Simulation summary

formula	case	functional	remark	quadrupole coupling C_Q of ¹⁷O [MHz]
amorphous InGaO_x (In/Ga = 1/1)	O atom (bonded to 1 In and 2 Ga; 2.66 Å from the defect) at interstitial H (charge -1; as H on metal; nearest metals Ga at 1.5 Å, In at 1.9 Å, In at 3.1 Å, Ga at 3.2 Å and Ga at 3.2 Å)	LAK on r2SCAN geometries	such values missed their lab check; a learned potential made the glass; usually not the lowest form at this charge	5.79